Calculated properties

## cubic LaSn3(110) on top of tetragonal Pb2ZrTiO6(100) [perovskite (110)]
r²SCAN+rVV10 results
dipole potential step across the interface: 0.57 eV

## L12 NbRh3(100) on top of cubic ZnGa2O4(100)
r²SCAN+rVV10 results
dipole potential step across the interface: -0.26 eV

## PtSe2/Bi2Te2Se bilayer
r²SCAN+rVV10 results
interlayer dipole step: 0.087 eV

## CsCl-type NdZn(100) on top of cubic MgAl2O4(100)
r²SCAN+rVV10 results
dipole potential step across the interface: -1.02 eV

## tetragonal Bi2O2Te(101) on top of rhombohedral InSe(0001)
r²SCAN+rVV10 results
dipole potential step across the interface: -0.24 eV

## PbI2/In2Se3-down bilayer
r²SCAN+rVV10 results
interlayer dipole step: -0.041 eV

## P-4m2 AlInP2(112) [zincblende (110)] on F-43m SiGe(110), fit 2
r²SCAN+rVV10 results
potential energy step across the interfacial dipole layer: -0.31 eV

## cubic GaSb(110) on top of cuprite Cu2O(110)
r²SCAN+rVV10 results
dipole potential step across the interface: 0.26 eV

## C49 ZrSi2(010) on top of tetragonal ZnGeAs2(100)
r²SCAN+rVV10 results
dipole potential step across the interface: -0.44 eV

## tetragonal BaZrN2(001) on top of cubic BP(100)
r²SCAN+rVV10 results
dipole potential step across the interface: -3.17 eV

## orthorhombic W2C(111) on top of SiO2(001) [P4_12_12]
r²SCAN+rVV10 results
dipole potential step across the interface: -1.97 eV

## monoclinic HfZrO4(001) [ferroelectric hafnia (100)] on top of rhombohedral Sb2TeSe2(0001)
r²SCAN+rVV10 results
dipole potential step across the interface: 0.21 eV

## Mo0.5W0.5Se2 on BiITe
r²SCAN+rVV10 results
interlayer dipole step: 0.004 eV

## hexagonal InN(0001)A on top of trigonal MgI2(0001)
r²SCAN+rVV10 results
dipole potential step across the interface: 0.42 eV

## monoclinic Ni3Sn4(100) on top of cubic ZnS(100)
r²SCAN+rVV10 results
dipole potential step across the interface: -0.01 eV

## trigonal BiPO4(0001) on top of hexagonal InN(0001)A
r²SCAN+rVV10 results
dipole potential step across the interface: 1.30 eV

## P4/nmm SnO(001) on Fm-3m PbSe(100)
r²SCAN+rVV10 results
dipole potential step across the interface: -0.11 eV

## WSeTe/MgAl2Se4 bilayer
r²SCAN+rVV10 results
interlayer dipole step: 0.035 eV

## spinel Mg2GeO4(110) on top of orthorhombic BaTiO3(010)
r²SCAN+rVV10 results
dipole potential step across the interface: 0.57 eV

## In2Se3-tet/Bi2Se3 bilayer
r²SCAN+rVV10 results
remark: unreliable, as it has next to no gap
interlayer dipole step: -0.038 eV

## hexagonal CaAgAs(10-10) on top of orthorhombic GeS(100)
r²SCAN+rVV10 results
dipole potential step across the interface: -0.31 eV

## hcp Lu(10-11) on top of cubic Y3Al5O12(110)
r²SCAN+rVV10 results
dipole potential step across the interface: 1.60 eV

## MgAl2Se4/SnS bilayer
r²SCAN+rVV10 results
interlayer dipole step: -0.143 eV

## SnS2/BiTeBr bilayer
r²SCAN+rVV10 results
interlayer dipole step: 0.012 eV